First-principles data

- amorphous SiO2 slab bearing 4.1 OH per square nanometer of surface, loss peak (mostly the antisymmetric C-H stretch of CH3 bonded to N) in the infrared difference spectrum (after less before, reacting groups only, field normal to the surface, 20 cm-1 line width) of the step O-H* + (O)2Hf(NEtMe)2* → (O)3Hf(NEtMe)* + HNEtMe (earlier: Hf(NEtMe)4 binds at O-H and loses NEtMe as HNEtMe, then the grafted group loses NEtMe as HNEtMe to another O-H), supercell cross-section 1.5 nm²: r²SCAN+rVV10 (remark: such values missed their lab check in r2SCAN+rVV10; one small patch, and a learned potential made the glass; the product may have lower forms) harmonic normal-mode frequency 3036 1/cm